Simulation summary

Formula; Case; Method; Remark; Mean ICOHP of the intact back bonds to Pd before the modification (surface Pd bonded to 1 O of the added atoms) [eV]; Mean ICOHP of the intact back bonds to Pd after the modification (surface Pd bonded to 1 O of the added atoms) [eV]
Pd(111) + 11.4 O/nm² (adsorbed on the bare surface); 0.79 nm² cell; r2SCAN+rVV10; "a rebuilt layer, which a real surface needn't reach; from a provisional projection; its electronic state is in doubt; r2SCAN+rVV10's magnetism here may be an artefact"; -0.89; -0.87